According to r2SCAN, Mg2NiIn2 (Ibam) has a (ρλ)_max (worst transport axis) of 16.4 ×10⁻¹⁶ Ω m².

At the r2SCAN level, Sc7Pt2S2 (Imm2) shows a (ρλ)_max (worst transport axis) of 125 ×10⁻¹⁶ Ω m² and a degree of spin polarization of the current of 14 %.

At the r2SCAN level, Zr2RuAu (P4/mmm) shows a (ρλ)_max (worst transport axis) of 13.4 ×10⁻¹⁶ Ω m².

According to r2SCAN, CaZnIn3 (I4mm) has a (ρλ)_max (worst transport axis) of 61.7 ×10⁻¹⁶ Ω m².

At the r2SCAN level, HfZrCu2 (P4/mmm) shows a (ρλ)_max (worst transport axis) of 20.9 ×10⁻¹⁶ Ω m² and a degree of spin polarization of the current of -30 %.

At the r2SCAN level, ScTi5N4 (C2/m) shows a (ρλ)_max (worst transport axis) of 31.3 ×10⁻¹⁶ Ω m².

At the r2SCAN level, CaIr2GaGe (P4/nmm) shows a (ρλ)_max (worst transport axis) of 23.2 ×10⁻¹⁶ Ω m².

According to r2SCAN, LuPtAl (Pnma) has a (ρλ)_max (worst transport axis) of 25.2 ×10⁻¹⁶ Ω m².

According to r2SCAN, Tb2InGe2 (P4/mbm) has a (ρλ)_max (worst transport axis) of 23.3 ×10⁻¹⁶ Ω m².

At the r2SCAN level, YCuBN (P4/nmm) shows a (ρλ)_max (worst transport axis) of 23.9 ×10⁻¹⁶ Ω m².

According to r2SCAN+rVV10, Sc5HfSb6 (C2/m) has a (ρλ)_max (worst transport axis) of 31.4 ×10⁻¹⁶ Ω m².

At the r2SCAN level, Sc2NiSi (P21/m) shows a (ρλ)_max (worst transport axis) of 192 ×10⁻¹⁶ Ω m².

According to r2SCAN+rVV10, Bi4I (C2/m) has a (ρλ)_max (worst transport axis) of 119 ×10⁻¹⁶ Ω m².

At the r2SCAN level, ZrRu5Ga4 (P4/mmm) shows a (ρλ)_max (worst transport axis) of 17.8 ×10⁻¹⁶ Ω m² and a degree of spin polarization of the current of 1 %.

At the r2SCAN level, Mg2Rh3In (P4/mmm) shows a (ρλ)_max (worst transport axis) of 13.0 ×10⁻¹⁶ Ω m².

According to r2SCAN, Sr2Ir4InGe3 (P-4m2) has a (ρλ)_max (worst transport axis) of 36.2 ×10⁻¹⁶ Ω m².

At the r2SCAN level, Y2TaPt3Si4 (P-4m2) shows a (ρλ)_max (worst transport axis) of 62.4 ×10⁻¹⁶ Ω m².

According to r2SCAN, FeNi3 (C2/m) has a (ρλ)_max (worst transport axis) of 9.54 ×10⁻¹⁶ Ω m² and a degree of spin polarization of the current of 55 %.

According to r2SCAN+rVV10, La8PSe4S3 (R-3m) has a (ρλ)_max (worst transport axis) of 29.9 ×10⁻¹⁶ Ω m².

At the r2SCAN level, ZrPd6Ag (P4/mmm) shows a (ρλ)_max (worst transport axis) of 15.3 ×10⁻¹⁶ Ω m².

According to r2SCAN, LaPdGaGe2 (I-4m2) has a (ρλ)_max (worst transport axis) of 31.9 ×10⁻¹⁶ Ω m².

According to r2SCAN, Fe3Co2 (P4/mmm) has a (ρλ)_max (worst transport axis) of 13.4 ×10⁻¹⁶ Ω m² and a degree of spin polarization of the current of 89 %.

According to r2SCAN, Th2Pt3CuAl4 (P-4m2) has a (ρλ)_max (worst transport axis) of 41.7 ×10⁻¹⁶ Ω m² and a degree of spin polarization of the current of 4 %.

At the r2SCAN level, Y2Ni2Zn3 (C2/m) shows a (ρλ)_max (worst transport axis) of 23.4 ×10⁻¹⁶ Ω m².

At the r2SCAN level, PrPtAl (Pnma) shows a (ρλ)_max (worst transport axis) of 25.8 ×10⁻¹⁶ Ω m².

According to r2SCAN, La2MgPd4P3 (P-4m2) has a (ρλ)_max (worst transport axis) of 30.3 ×10⁻¹⁶ Ω m².

According to r2SCAN, La3CuGa3Ge2 (P-62m) has a (ρλ)_max (worst transport axis) of 27.2 ×10⁻¹⁶ Ω m².

At the r2SCAN level, Sr2Pd2Ga (C2/c) shows a (ρλ)_max (worst transport axis) of 65.2 ×10⁻¹⁶ Ω m².

According to r2SCAN, Nb14SnSb (Cmmm) has a (ρλ)_max (worst transport axis) of 14.8 ×10⁻¹⁶ Ω m².

According to r2SCAN, YSc4Al5 (P4/mmm) has a (ρλ)_max (worst transport axis) of 27.1 ×10⁻¹⁶ Ω m².

According to r2SCAN, TiCu6Al6 (Immm) has a (ρλ)_max (worst transport axis) of 27.1 ×10⁻¹⁶ Ω m².

According to r2SCAN, Ca2Au3In (Fmmm) has a (ρλ)_max (worst transport axis) of 17.3 ×10⁻¹⁶ Ω m².